DFT results

With RPBE//rev-vdW-DF2, we obtain for the reaction CoCp(CO)2(g) + 3 SiH2Cl2(g) → CoSi2(s) + SiCl2(g) + 5/2 C2H2(g) + 2 CO(g) + H2(g) + 4 HCl(g) (remark: this method missed its lab check, putting depositions too far uphill) an E_elec(products) − E_elec(reactants) of 9.26 eV, a reaction free energy ΔG(T = 200 °C, p_i = 1 bar for each gas) of 4.41 eV, a reaction free energy ΔG(T = 300 °C, p_i = 1 bar for each gas) of 3.50 eV and a reaction free energy ΔG(T = 400 °C, p_i = 1 bar for each gas) of 2.58 eV.
Calculations on anatase TiO2 with 1 B for Ti and 1 interstitial H in 8 formula units (lowest arrangement found, stress-free, space group P1, the ideal anatase cell's axes a ≤ b, single domain at 0 K and fixed strain) with r2SCAN+rVV10 with PBEsol's Born charges and ε∞ (remark: this method missed its lab check; the cell is polar, so this may be a frozen ferroelectric's response) yield a b-axis relative permittivity between −1 and +1 MV/cm of 50.0, a ΔP_b at 1 MV/cm (stiffer polarity) of 4.19 μC cm⁻², a stored energy density at 1 MV/cm along the b axis for the stiffer field polarity of 2.07 J/cm³, a b-axis polarization induced by a 1 MV/cm field of the softer polarity of 4.48 μC cm⁻² and an ESD at 1 MV/cm along b (softer bias polarity) of 2.26 J/cm³.
Calculations on In adatom on a free-standing 1T-HfSe2 monolayer with a nearest-neighbour Se divacancy across the layer, one vacancy in the top and one in the bottom face with HSE06+rVV10 on r2SCAN+rVV10 geometries (remark: the same calculation in r2SCAN+rVV10 missed its lab check; may not be converged; the empty opening is metastable) yield a saddle-point energy for permeation relative to the free atom of -1.67 eV and an energy at the top of the pass-through path measured from the adatom state on the pristine monolayer of 0.52 eV.
With transition-state theory on r2SCAN+rVV10, we obtain for RuO4 adsorbed on β-Si3N4(0001) with 6.0 OH/nm² and 6.0 NH/nm² (lateral cell area 1.50 nm², under 10 Pa of gas) (remark: not checked against measurements; the slab has a lower form) a log10 of the fractional coverage of physisorbed or chemisorbed intact molecules in equilibrium with the gas at 250 °C, not counting reactions of -7.5.